Relaxed structures from a DFT study of V on Si's site at the perfect 60° dislocation in Si (Fd-3m)

They can include metastable forms and reference structures, such as a clean host or a free molecule. Learned potentials proposed many of the starting structures, and made any amorphous part.

The defect in the dipole's cell (Si575V, net moment 3 μB), relaxed in r2SCAN:
576
Lattice="18.2425 -18.9558 -1.0481 21.6862 18.9558 0.6063 0 0 15.3992" pbc="T T T"
Si 17.631 -2.762 -0.056
Si 23.813 -0.421 -0.131
Si 25.937 0.439 -0.101
Si 19.805 -16.198 -0.006
Si 15.4 -15.432 0.016
Si 22.095 -15.4 0.013
Si 15.481 -3.599 0.006
Si 22.107 -3.568 -0.02
Si 24.315 -2.752 0.01
Si 15.608 -13.085 0.11
Si 22.265 -13.032 0.065
Si 17.82 -12.255 0.072
Si 24.542 -12.269 0.111
Si 17.877 -9.895 0.096
Si 24.591 -9.874 0.111
Si 20.09 -9.09 0.078
Si 13.495 -6.838 0.136
Si 20.044 -6.727 0.051
Si 26.846 -6.65 0.137
Si 15.638 -5.953 0.082
Si 22.256 -5.932 0.056
Si 11.299 -3.182 0.138
Si 13.527 -9.158 0.161
Si 26.849 -9.075 0.175
Si 29.098 -5.758 0.203
Si 29.107 -3.302 0.165
Si 11.327 -9.893 0.323
Si 10.896 -0.932 0.329
Si 31.542 -2.63 0.355
Si 9.126 -6.152 0.467
Si 38.787 -0.424 0.5
Si 32.246 -0.326 0.46
Si 34.502 0.398 0.517
Si 6.912 -6.799 0.584
Si 9.144 -3.864 0.578
Si 34.835 2.749 0.646
Si 4.991 -2.742 0.748
Si 30.727 3.812 0.843
Si 32.996 6.756 0.855
Si 5.434 -0.407 0.962
Si 7.71 0.312 1.035
Si 1.137 0.414 0.962
Si 30.783 6.102 0.961
Si 8.399 2.622 1.133
Si 28.595 9.847 1.11
Si 28.582 3.11 1.288
Si 10.847 3.29 1.347
Si 10.843 5.744 1.302
Si 26.469 6.731 1.253
Si 13.089 9.059 1.324
Si 26.413 9.069 1.262
Si 24.304 13.07 1.338
Si 29.055 0.859 1.374
Si 17.683 5.911 1.443
Si 24.302 5.926 1.404
Si 13.098 6.633 1.369
Si 19.893 6.71 1.44
Si 19.84 9.073 1.404
Si 15.346 9.86 1.38
Si 22.05 9.88 1.376
Si 22.098 12.239 1.392
Si 15.392 12.255 1.375
Si 17.666 13.021 1.412
Si 24.459 15.422 1.41
Si 15.633 2.725 1.506
Si 17.843 3.546 1.53
Si 24.444 3.577 1.528
Si 17.831 15.39 1.456
Si 20.117 16.188 1.468
Si 22.302 2.741 1.572
Si 13.981 -0.457 1.678
Si 16.121 0.388 1.674
Si 20.533 -0.418 1.752
Si 27.151 -0.319 1.849
Si 22.705 0.4 1.774
Si 16.47 -16.232 1.924
Si 18.72 -15.399 1.919
Si 18.757 -3.571 1.887
Si 14.38 -2.808 1.926
Si 20.942 -2.765 1.882
Si 18.911 -13.04 1.987
Si 14.563 -12.262 2.049
Si 21.154 -12.24 1.989
Si 21.21 -9.873 2.003
Si 16.788 -9.099 2.028
Si 23.45 -9.085 2.025
Si 16.735 -6.746 2.008
Si 23.415 -6.707 1.994
Si 18.919 -5.931 1.969
Si 25.65 -5.894 2.038
Si 12.367 -3.907 2.042
Si 25.54 -3.512 1.966
Si 27.779 -2.626 2.029
Si 14.604 -9.926 2.081
Si 27.974 -9.922 2.119
Si 30.232 -6.622 2.149
Si 12.434 -6.19 2.114
Si 32.523 -5.882 2.249
Si 10.232 -9.165 2.286
Si 32.645 -3.496 2.282
Si 34.99 -2.759 2.342
Si 31.22 0.686 2.316
Si 10.229 -6.865 2.354
Si 35.507 -0.427 2.433
Si 37.768 0.381 2.447
Si 5.868 -5.968 2.532
Si 8.129 -2.953 2.538
Si 5.941 -3.639 2.636
Si 33.938 3.617 2.637
Si 31.74 2.939 2.704
Si 34.044 5.945 2.748
Si 10.85 -0.896 2.775
Si 2.183 -0.392 2.888
Si 4.472 0.41 2.929
Si 29.707 6.822 2.94
Si 8.57 -0.67 2.954
Si 4.941 2.747 2.987
Si 29.694 9.125 3.011
Si 7.293 3.467 3.058
Si 7.415 5.858 3.093
Si 27.542 6.043 3.209
Si 9.707 6.598 3.203
Si 11.964 9.9 3.231
Si 25.323 9.907 3.183
Si 25.352 12.242 3.234
Si 12.159 2.626 3.33
Si 27.627 3.722 3.322
Si 14.292 5.876 3.316
Si 23.197 6.729 3.322
Si 16.487 9.07 3.315
Si 23.142 9.081 3.292
Si 18.725 9.859 3.329
Si 18.775 12.228 3.334
Si 21.015 13.03 3.327
Si 14.411 3.494 3.399
Si 21.014 5.915 3.371
Si 16.528 6.69 3.356
Si 21.189 15.392 3.383
Si 23.431 16.226 3.361
Si 12.696 0.306 3.506
Si 18.996 2.748 3.485
Si 25.548 2.795 3.467
Si 21.175 3.557 3.475
Si 17.225 -0.423 3.645
Si 19.387 0.4 3.647
Si 23.904 -0.398 3.727
Si 19.791 -16.193 3.842
Si 22.108 -3.559 3.83
Si 17.639 -2.767 3.803
Si 26.06 0.482 3.755
Si 15.457 -15.432 3.878
Si 22.082 -15.393 3.86
Si 22.259 -13.028 3.914
Si 17.83 -12.252 3.924
Si 17.883 -9.891 3.946
Si 20.095 -9.086 3.927
Si 20.047 -6.721 3.899
Si 15.641 -5.956 3.938
Si 22.26 -5.926 3.905
Si 15.491 -3.601 3.853
Si 11.226 -2.997 3.852
Si 24.322 -2.744 3.86
Si 15.62 -13.077 3.954
Si 24.537 -12.268 3.959
Si 24.587 -9.875 3.96
Si 13.541 -9.181 4.041
Si 26.846 -9.079 4.024
Si 13.512 -6.871 4.041
Si 26.839 -6.655 3.984
Si 29.091 -5.768 4.046
Si 29.083 -3.319 4.001
Si 11.335 -9.903 4.178
Si 31.514 -2.651 4.195
Si 32.096 -0.323 4.238
Si 9.139 -6.093 4.306
Si 34.423 0.403 4.331
Si 6.925 -6.752 4.428
Si 9.14 -3.795 4.404
Si 38.803 -0.427 4.361
Si 34.92 2.734 4.526
Si 5.017 -2.745 4.608
Si 30.8 3.785 4.711
Si 33.011 6.744 4.712
Si 5.532 -0.419 4.849
Si 1.128 0.419 4.811
Si 30.798 6.084 4.825
Si 7.878 0.291 4.97
Si 8.429 2.628 4.992
Si 28.601 9.896 4.958
Si 26.421 6.871 5.092
Si 26.394 9.179 5.104
Si 10.859 3.299 5.205
Si 10.848 5.748 5.156
Si 24.299 5.949 5.248
Si 13.101 6.635 5.22
Si 13.091 9.06 5.175
Si 15.348 9.858 5.232
Si 22.056 9.878 5.226
Si 15.396 12.25 5.228
Si 22.102 12.239 5.242
Si 24.312 13.062 5.184
Si 28.723 2.971 5.253
Si 17.685 5.909 5.297
Si 19.898 6.707 5.294
Si 19.843 9.072 5.255
Si 17.669 13.016 5.263
Si 17.837 15.383 5.308
Si 24.475 15.418 5.264
Si 20.118 16.187 5.318
Si 15.632 2.729 5.364
Si 22.307 2.757 5.417
Si 17.853 3.543 5.398
Si 24.448 3.596 5.375
Si 13.852 -0.497 5.504
Si 16.021 0.38 5.514
Si 20.551 -0.413 5.586
Si 22.71 0.413 5.593
Si 18.765 -3.569 5.742
Si 20.948 -2.76 5.734
Si 27.241 -0.327 5.727
Si 16.485 -16.231 5.8
Si 18.731 -15.402 5.786
Si 18.912 -13.041 5.844
Si 21.154 -12.241 5.844
Si 23.414 -6.705 5.845
Si 18.931 -5.928 5.821
Si 12.298 -3.732 5.807
Si 25.542 -3.509 5.816
Si 14.386 -2.806 5.766
Si 14.589 -12.272 5.906
Si 14.628 -9.946 5.942
Si 21.21 -9.872 5.856
Si 16.799 -9.093 5.88
Si 23.45 -9.086 5.878
Si 16.747 -6.738 5.86
Si 12.391 -6.057 5.931
Si 25.65 -5.892 5.889
Si 27.79 -2.644 5.881
Si 27.973 -9.918 5.969
Si 30.231 -6.617 5.997
Si 10.243 -9.136 6.125
Si 32.522 -5.878 6.095
Si 32.645 -3.489 6.126
Si 10.225 -6.835 6.193
Si 34.989 -2.759 6.187
Si 31.372 0.651 6.227
Si 35.469 -0.422 6.253
Si 37.751 0.384 6.284
Si 5.884 -5.946 6.389
Si 8.191 -2.944 6.412
Si 29.092 0.895 6.392
Si 5.985 -3.618 6.501
Si 34.01 3.628 6.497
Si 31.83 2.939 6.563
Si 34.07 5.954 6.605
Si 2.165 -0.395 6.722
Si 4.434 0.417 6.74
Si 4.935 2.75 6.827
Si 29.715 6.862 6.776
Si 8.773 -0.72 6.911
Si 7.29 3.48 6.897
Si 7.412 5.867 6.939
Si 29.704 9.161 6.85
Si 27.582 3.914 7.033
Si 27.509 6.195 7.009
Si 9.705 6.604 7.052
Si 23.149 9.089 7.148
Si 11.963 9.904 7.08
Si 25.323 9.939 7.056
Si 25.362 12.269 7.096
Si 12.157 2.596 7.187
Si 14.289 5.87 7.168
Si 21.029 5.92 7.228
Si 16.524 6.687 7.206
Si 23.212 6.733 7.182
Si 16.485 9.066 7.165
Si 18.723 9.858 7.179
Si 18.774 12.226 7.186
Si 21.014 13.028 7.177
Si 21.184 15.388 7.232
Si 23.422 16.221 7.203
Si 25.591 2.803 7.289
Si 14.401 3.486 7.251
Si 12.759 0.283 7.431
Si 19.043 2.756 7.351
Si 21.241 3.566 7.355
Si 17.236 -0.411 7.465
Si 19.416 0.407 7.486
Si 17.637 -2.754 7.648
Si 23.834 -0.394 7.556
Si 25.971 0.452 7.559
Si 19.805 -16.2 7.702
Si 22.094 -15.401 7.717
Si 15.486 -3.59 7.709
Si 22.114 -3.554 7.681
Si 24.323 -2.733 7.708
Si 15.453 -15.434 7.755
Si 15.621 -13.083 7.821
Si 22.265 -13.032 7.767
Si 17.829 -12.25 7.78
Si 24.541 -12.27 7.812
Si 17.883 -9.89 7.801
Si 24.591 -9.874 7.813
Si 20.095 -9.083 7.781
Si 13.504 -6.825 7.836
Si 20.049 -6.719 7.754
Si 26.844 -6.646 7.835
Si 15.646 -5.944 7.784
Si 22.262 -5.921 7.758
Si 11.304 -3.172 7.839
Si 13.542 -9.144 7.861
Si 26.848 -9.074 7.876
Si 29.098 -5.759 7.899
Si 29.102 -3.305 7.854
Si 11.343 -9.87 8.021
Si 31.541 -2.64 8.049
Si 10.896 -0.924 8.03
Si 32.221 -0.332 8.147
Si 9.133 -6.133 8.169
Si 38.789 -0.424 8.212
Si 34.493 0.394 8.212
Si 6.916 -6.765 8.285
Si 9.148 -3.849 8.279
Si 4.992 -2.743 8.447
Si 34.913 2.733 8.412
Si 30.836 3.854 8.506
Si 33.024 6.781 8.552
Si 5.433 -0.408 8.662
Si 7.709 0.312 8.734
Si 1.14 0.411 8.668
Si 30.81 6.142 8.663
Si 29.05 0.958 8.847
Si 8.395 2.622 8.831
Si 28.602 9.889 8.811
Si 28.67 3.223 8.92
Si 10.843 3.291 9.046
Si 10.841 5.744 9.002
Si 26.431 6.878 8.965
Si 13.089 9.059 9.024
Si 26.397 9.183 8.973
Si 24.306 13.068 9.042
Si 17.686 5.914 9.144
Si 24.321 5.947 9.111
Si 13.097 6.634 9.068
Si 19.897 6.712 9.142
Si 19.842 9.075 9.104
Si 15.347 9.859 9.08
Si 22.053 9.881 9.077
Si 22.099 12.24 9.092
Si 15.394 12.253 9.077
Si 17.668 13.02 9.113
Si 24.459 15.42 9.111
Si 15.636 2.729 9.208
Si 17.847 3.549 9.235
Si 17.833 15.388 9.161
Si 20.119 16.188 9.17
Si 22.424 2.776 9.308
Si 24.614 3.605 9.269
Si 13.983 -0.451 9.38
Si 16.122 0.392 9.378
Si 20.575 -0.394 9.459
Si 27.221 -0.273 9.499
Si 22.761 0.429 9.483
Si 18.734 -15.399 9.638
Si 18.771 -3.557 9.59
Si 14.385 -2.8 9.628
Si 20.959 -2.745 9.586
Si 16.49 -16.235 9.662
Si 18.917 -13.038 9.694
Si 21.159 -12.235 9.693
Si 21.216 -9.866 9.705
Si 16.788 -9.095 9.731
Si 23.456 -9.074 9.727
Si 16.74 -6.74 9.71
Si 23.426 -6.691 9.694
Si 18.926 -5.92 9.671
Si 25.661 -5.872 9.738
Si 12.372 -3.895 9.743
Si 25.56 -3.482 9.664
Si 27.804 -2.597 9.72
Si 14.559 -12.262 9.753
Si 14.602 -9.926 9.785
Si 27.973 -9.921 9.819
Si 30.231 -6.619 9.848
Si 12.446 -6.175 9.814
Si 32.522 -5.882 9.948
Si 10.253 -9.131 9.984
Si 32.642 -3.496 9.982
Si 34.986 -2.76 10.045
Si 31.166 0.724 9.956
Si 10.242 -6.837 10.056
Si 35.479 -0.426 10.142
Si 5.867 -5.96 10.24
Si 8.128 -2.949 10.241
Si 37.753 0.381 10.153
Si 5.941 -3.633 10.34
Si 31.688 2.957 10.426
Si 33.907 3.618 10.35
Si 10.848 -0.893 10.476
Si 34.036 5.942 10.452
Si 2.187 -0.397 10.593
Si 4.475 0.407 10.631
Si 29.747 6.906 10.635
Si 8.569 -0.667 10.655
Si 4.944 2.745 10.689
Si 29.718 9.193 10.71
Si 7.294 3.466 10.759
Si 7.416 5.857 10.794
Si 27.554 6.227 10.881
Si 9.707 6.599 10.903
Si 11.963 9.902 10.93
Si 25.317 9.929 10.921
Si 12.154 2.626 11.027
Si 27.927 3.982 10.966
Si 14.29 5.877 11.015
Si 23.202 6.732 11.03
Si 16.486 9.071 11.015
Si 23.142 9.085 10.994
Si 18.725 9.86 11.029
Si 18.776 12.228 11.036
Si 25.349 12.258 10.953
Si 21.016 13.03 11.028
Si 14.404 3.495 11.095
Si 21.019 5.92 11.073
Si 16.526 6.691 11.055
Si 21.191 15.39 11.085
Si 23.434 16.221 11.065
Si 12.693 0.307 11.207
Si 19.018 2.75 11.177
Si 21.206 3.563 11.17
Si 17.232 -0.423 11.343
Si 19.399 0.402 11.346
Si 25.806 2.908 11.269
Si 23.99 -0.331 11.441
Si 22.142 -3.521 11.531
Si 17.637 -2.769 11.503
Si 26.192 0.542 11.464
Si 19.805 -16.195 11.55
Si 15.422 -15.431 11.591
Si 22.092 -15.393 11.565
Si 22.264 -13.027 11.615
Si 17.827 -12.249 11.625
Si 17.885 -9.886 11.647
Si 20.101 -9.074 11.628
Si 20.061 -6.704 11.599
Si 15.63 -5.969 11.639
Si 22.279 -5.898 11.605
Si 15.488 -3.609 11.553
Si 11.224 -2.995 11.554
Si 24.369 -2.697 11.566
Si 15.612 -13.077 11.657
Si 24.54 -12.265 11.659
Si 24.591 -9.872 11.66
Si 13.508 -9.212 11.741
Si 26.848 -9.074 11.724
Si 13.498 -6.893 11.741
Si 26.842 -6.647 11.685
Si 29.092 -5.762 11.746
Si 29.097 -3.311 11.691
Si 11.294 -9.954 11.874
Si 31.507 -2.642 11.887
Si 32.016 -0.299 11.915
Si 9.138 -6.092 12.01
Si 34.365 0.415 12.026
Si 6.924 -6.75 12.135
Si 9.138 -3.794 12.107
Si 38.797 -0.429 12.06
Si 34.865 2.744 12.245
Si 5.017 -2.746 12.314
Si 30.331 3.658 12.267
Si 32.937 6.678 12.402
Si 1.126 0.419 12.51
Si 30.711 5.967 12.503
Si 5.535 -0.421 12.553
V 28.169 2.171 12.602
Si 7.88 0.29 12.673
Si 8.431 2.627 12.692
Si 28.602 9.899 12.669
Si 26.445 6.846 12.848
Si 26.404 9.16 12.827
Si 10.859 3.298 12.904
Si 10.848 5.748 12.856
Si 13.1 6.636 12.919
Si 13.09 9.061 12.874
Si 15.347 9.859 12.931
Si 22.053 9.878 12.928
Si 22.101 12.238 12.944
Si 15.394 12.252 12.928
Si 24.312 13.062 12.902
Si 17.681 5.908 12.993
Si 24.307 5.955 12.953
Si 19.894 6.707 12.993
Si 19.841 9.072 12.955
Si 17.667 13.016 12.963
Si 17.834 15.382 13.009
Si 24.475 15.418 12.974
Si 20.116 16.185 13.018
Si 15.624 2.725 13.052
Si 22.34 2.766 13.103
Si 17.843 3.54 13.079
Si 24.493 3.606 13.096
Si 13.848 -0.505 13.2
Si 16.016 0.375 13.208
Si 20.571 -0.407 13.278
Si 22.737 0.425 13.296
Si 18.769 -3.568 13.439
Si 20.954 -2.756 13.432
Si 16.476 -16.231 13.492
Si 18.726 -15.4 13.482
Si 18.912 -13.04 13.54
Si 21.156 -12.237 13.541
Si 23.424 -6.694 13.544
Si 18.929 -5.928 13.519
Si 12.291 -3.746 13.506
Si 25.568 -3.488 13.522
Si 14.378 -2.816 13.464
Si 27.27 -0.307 13.509
Si 14.559 -12.283 13.6
Si 14.611 -9.957 13.64
Si 21.214 -9.868 13.554
Si 16.787 -9.099 13.577
Si 23.455 -9.078 13.575
Si 16.744 -6.744 13.558
Si 12.379 -6.074 13.63
Si 25.662 -5.879 13.592
Si 27.829 -2.625 13.581
Si 27.975 -9.917 13.668
Si 30.23 -6.613 13.699
Si 10.22 -9.17 13.824
Si 32.519 -5.869 13.794
Si 32.638 -3.477 13.825
Si 10.214 -6.862 13.891
Si 34.984 -2.754 13.884
Si 35.445 -0.415 13.94
Si 37.735 0.385 13.976
Si 31.349 0.631 13.952
Si 5.884 -5.953 14.097
Si 8.189 -2.947 14.115
Si 5.984 -3.624 14.205
Si 31.553 2.957 14.178
Si 33.808 3.631 14.151
Si 34.03 5.942 14.298
Si 2.165 -0.393 14.42
Si 4.435 0.419 14.44
Si 29.123 0.85 14.415
Si 4.944 2.751 14.529
Si 29.674 6.795 14.465
Si 29.686 9.105 14.547
Si 8.772 -0.723 14.614
Si 7.295 3.481 14.599
Si 27.67 3.601 14.605
Si 7.415 5.868 14.638
Si 27.53 5.944 14.689
Si 9.707 6.605 14.751
Si 23.147 9.087 14.847
Si 11.964 9.907 14.78
Si 25.332 9.911 14.776
Si 25.366 12.248 14.808
Si 12.157 2.593 14.885
Si 14.401 3.483 14.947
Si 14.287 5.868 14.866
Si 21.022 5.917 14.924
Si 16.522 6.685 14.904
Si 23.205 6.734 14.882
Si 16.483 9.065 14.864
Si 18.721 9.857 14.879
Si 18.772 12.225 14.886
Si 21.011 13.026 14.877
Si 21.183 15.386 14.931
Si 23.419 16.225 14.905
Si 19.014 2.749 15.025
Si 25.567 2.791 15.034
Si 21.201 3.558 15.018
Si 12.758 0.278 15.128
Si 17.229 -0.418 15.156
Si 19.407 0.401 15.172
